Computed values

- C2H4(ads) on a-SiO2, OH site density 4.1 /nm², coverage 0.69 per nm², reacted: 1 of its C on 1 Si, 1 of its C on 1 O, inserted into a surface bond, and in the surface 1 Si-O bond opened: HSE06-D3//r2SCAN+rVV10 (remark: the same calculation in r2SCAN+rVV10 missed its lab check; one small patch, and a learned potential made the glass; the surface is metastable, as it has a lower form; other products may be lower) E_ads for reactive adsorption from the gas phase (negative if exothermic) -0.62 eV